Calculated properties

| crystal | symmetry | system | theory | remark | result |
|---|---|---|---|---|---|
| Mg$_{2}$ZnO$_{3}$ | #164 | antimony-for-zinc substitution, substituted fraction x = 1/6 | r2SCAN | - | a-axis length 3.453 Å; c lattice constant 13.66 Å; avg. dopant–NN distance (5 neighbors) 2.299 Å; relative change in volume per atom 5.956 % |
| MgCd4SSe4 | Imm2 | (100) surface, 4.3 Å film | PET-OMAD-S (machine-learned potential) | - | specific surface energy 0.33 J m⁻² |
| RuCoAl4 | R-3m | (11-20) surface, 4.1 Å film | PBE | - | specific surface energy 1.45 J m⁻² |
| SnGe$_{4}$Se$_{2}$Te$_{3}$ | #8 | - | PBE | doubtful: the gap is so narrow that the bands may be crossed or inverted | calculated E$_{gap}$ 0.12 eV |
| YCoGa$_{5}$ | #123 | palladium-for-cobalt substitution, substituted fraction x = 1/4 | LDA | doubtful: it includes the strain energy of another functional's geometry | substitution energy -0.14 eV |
| Mg$_{2}$Zn$_{2}$HF$_{7}$ | #8 | - | PBE | - | crystal density 3.765 g/cc; average nearest-neighbour interatomic distance 1.922 Å; a-axis length 6.569 Å; lattice parameter b 6.706 Å; c lattice constant 6.283 Å; cell angle beta (conventional cell) 92.90 degrees |
| CaAgCoAs2 | I-4m2 | (100) surface, 4.1 Å film | PBEsol | - | work function φ 4.64 eV |
| Rb2SeBr3Cl3 | R-3m | - | r²SCAN+D3(BJ) | - | crystal density 3.675 g/cc; average nearest-neighbour interatomic distance 2.711 Å; a-axis length 7.264 Å; c lattice constant 35.36 Å; average bond length from Rb to its 9 closest atoms 3.589 Å |
| In4Al3GaP8 | P3m1 | - | MACE-MPA-0 (machine-learned potential) | - | arithmetic mean of the Voigt and Reuss shear moduli 36.20 GPa; Young's modulus (Voigt–Reuss–Hill average) 94.11 GPa; elastic stiffness constant C$_{11}$ 131.5 GPa; elastic stiffness constant C$_{12}$ 63.58 GPa; elastic stiffness constant C$_{13}$ 43.66 GPa; elastic stiffness constant C$_{33}$ 140.6 GPa |
| SnGeO$_{4}$ | #31 | (100) slab, 9.2 Å thick film | PBEsol | - | EA 6.20 eV |
| Ga$_{5}$AlSb$_{6}$ | #3 | neutral aluminum-on-antimony antisite (next to 1 Al and 3 Ga), calculated in a cell of 24 atoms | PBEsol | - | calculated energy gap between occupied and unoccupied states 0.000 eV |
| In$_{5}$Al$_{3}$AsPSb$_{6}$ | #6 | - | optB88-vdW | doubtful: it includes the strain energy of another functional's geometry | mixing energy relative to In$_{5}$Al$_{3}$As$_{2}$Sb$_{6}$ and In$_{5}$Al$_{3}$P$_{2}$Sb$_{6}$ in the Pm structure 1.249 meV per atom |
| SnPb$_{3}$O$_{4}$ | #107 | 2D form, 1L | rev-vdW-DF2 | - | calculated E$_{gap}$ 2.31 eV |
| Hf$_{3}$Si$_{3}$N$_{8}$ | #146 | neutral hydrogen interstitial, calculated in a cell of 28 atoms | r2SCAN | doubtful: the moment doesn't fit the electron count, so bands are partly filled on this k-mesh | total spin moment per cell 0.556 μB; largest local magnetic moment (spin contribution) 0.097 μB |
| FeCu | #123 | (110) slab, 7.0 Å thick film | PBE | - | specific surface energy 2.08 J m⁻² |
| CuCrS$_{2}$ | #160 | tellurium-for-sulfur substitution (4-fold site), substituted fraction x = 1/14 | PBEsol | - | total spin moment per cell 21 μB; largest local magnetic moment (spin contribution) 2.836 μB |